DFT results

molybdenum cluster (n = 6) on a bare monoclinic-phase WO$_3$(001) substrate (most stable structure that is 3D or stands on the surface) was studied in r²SCAN+rVV10 (remark: an atom lies within the surface), where its shortest Mo-Mo distance in the cluster equals 2.33 angstrom, its minimum distance to surface O atoms equals 2.04 angstrom, its cluster charge by Bader (QTAIM) partitioning equals 3.78 e, its net spin magnetisation of the cluster by Hirshfeld partitioning equals 0.0 Bohr magnetons and its metal–support adhesion energy of the whole cluster, with the free cluster held in its adsorbed shape (positive if bound) equals 12.35 eV.